Computed values

surface dissociation step AlH(CH3)2Cl* + * → Al(CH3)2Cl* + H* on Al/Ir-terminated IrAl(110) | RPBE//rev-vdW-DF2 (remark: a bond is so stretched that an adsorbate may be little more than its pieces) | intrinsic activation energy of the surface step, from the adsorbed reactant: 0.13 eV
the reaction Rh(CH2CHCHCH2)(Cp)* → Rh(Cp)* + CH2CHCHCH2* on Rh(111) | rev-vdW-DF2 (remark: this method missed its lab check; DFT didn't follow the whole path) | intrinsic activation energy of the surface step, from the adsorbed reactant: 0.64 eV | apparent activation barrier, referenced to the gas-phase reactant: -2.20 eV
Ru(10-11): Ru(CH2C(CH)CH2)(CO)3* -> Ru(CO)3* + CH2C(CH)CH2* | optB88-vdW//rev-vdW-DF2 (remark: the same calculation in rev-vdW-DF2 missed its lab check; only an estimate, as no saddle converged) | intrinsic activation energy of the surface step, from the adsorbed reactant: 0.47 eV
CH2C(O)CHC(ads) → CHC(O)CHC(ads) + H(ads) on the Mo(110) surface | r2SCAN+rVV10//rev-vdW-DF2 (remark: the same calculation in rev-vdW-DF2 missed its lab check) | intrinsic activation energy of the surface step, from the adsorbed reactant: 0.86 eV